Computed values

binary-encounter-Bethe (BEB) theory on G0W0 levels//ωB97X-D3(BJ) run on gaseous C2HF, name: fluoroacetylene (remark: not checked against measurements) finished: energy of the electron-impact ionisation cross-section maximum = 88 eV
LAK on r²SCAN geometries run on non-crystalline In-Ga oxide of metal composition In:Ga = 1:5, O atom (bonded to 1 In and 2 Ga at 1.83 to 2.13 Å), sample 6, generated by quenching, no defect introduced (remark: such values missed their lab check; a learned potential made the glass) finished: ¹⁷O QCC (C_Q) = 5.80 MHz
ωB97M-V/SMD//B3LYP-D4 run on sixth transition state in the aqueous cleavage of the Si-N bond of Si(NHSiH3)(NH2)2-NHSiH3 (a cluster model of silicon nitride) by H2F3⁻, 3 further explicit waters, etchant at 1 mol/L, associative path; at this point: Si-N breaks finished: Si–N(leaving group) Wiberg bond index = 0.17, intrinsic atomic orbital partial charge on the central silicon atom = 1.81 e, IAO charge q(N) of the leaving atom = -0.97 e
LAK on r²SCAN geometries run on amorphous Ga-Zn oxide (Ga:Zn = 1:1), O atom (bonded to 2 Ga and 2 Zn; 3.41 Å from the defect) at an O vacancy holding one H (charge -1; as H on metal; the missing O was bonded to 2 Ga and 1 Zn; nearest metals Ga at 1.2 Å, Ga at 1.7 Å, Zn at 2.7 Å, Ga at 3.5 Å and Zn at 3.6 Å) (remark: such values missed their lab check; a learned potential made the glass; metals trap two of the electrons) finished: ¹⁷O QCC (C_Q) = -2.68 MHz
r²SCAN+rVV10//rev-vdW-DF2 run on the reaction SiH3N(CH3)2* → SiH2N(CH3)2* + H* on Si-terminated TaSi2(10-12) precovered with 6.5 I per nm², 1.53 nm² cell (remark: the same calculation in rev-vdW-DF2 missed its lab check on clean surfaces' barriers; the surface itself rearranges; the search may have missed a lower arrangement of the layer) finished: TS energy vs. gas-phase reactant = 1.47 eV
rev-vdW-DF2 run on Ni(cyclo[C(CHCH3)CHCHCHCH])(EtCp) adsorbed on Al-terminated Ni2Al3(10-11) (remark: this method missed its lab check; some starts fell apart, so it may be short-lived) finished: formation energy referenced to solid Ni and gas-phase CH₄ and H₂ = 10.88 eV
PBEsol on HSE06 geometries run on monoclinic HfO2 (P21/c), Sn on Hf's site next to Ta on Hf's site, charge 0, spin 1/2, about C1 symmetry, nucleus: O with 1 Ta at 2.10 Å, 2 Hf at 2.14 to 2.23 Å and 1 Sn at 2.41 Å, 2.41 Å from the atom with the most spin (remark: this charge is never the stable one) finished: ¹⁷O Fermi contact term = -36.1 MHz, ¹⁷O dipolar hyperfine coupling T (A∥ = a_iso + 2T) = -3.88 MHz, N↑ − N↓ in the atom's Voronoi cell = 0.048 electrons
r²SCAN run on BaSnO₃ (Pm-3m, no. 221), mode I cleavage on (110), cubic perovskite, symmetric cleavage that splits one layer's atoms between the two halves, both faces O-terminated (remark: this cut was chosen for its relaxed work, and a flat one may break fewer bonds; on a k-mesh that may miss the band edges) finished: calculated band gap at a rigid opening of 1.05 Å = 0.71 eV, calculated band gap at a rigid opening of 1.4 Å = 0.65 eV, calculated band gap at a rigid opening of 1.9 Å = 0.48 eV, calculated band gap at a rigid opening of 2.6 Å = 0.40 eV, calculated band gap at a rigid opening of 3.6 Å = 0.39 eV